- pre-reaction complex of the gas-phase protolysis Ta(CH3O)Cl4 + CH3OH → Ta(CH3O)2Cl3 + HCl, in the singlet electronic state: ωB97X-D3(BJ) Ta-Cl distance (bond that the reaction breaks) 2.37 Å, Ta-Cl Mayer bond order (bond that the reaction breaks) 0.97, H-O distance (bond that the reaction breaks) 0.97 Å, H-O Mayer bond order (bond that the reaction breaks) 0.92, Ta-O distance (bond that the reaction forms) 2.25 Å, Ta-O Mayer bond order (bond that the reaction forms) 0.39